formula	method	CBM effective mass [m₀]
demicheleite-(Cl) (BiSCl)	PBE+D3(BJ)	0.79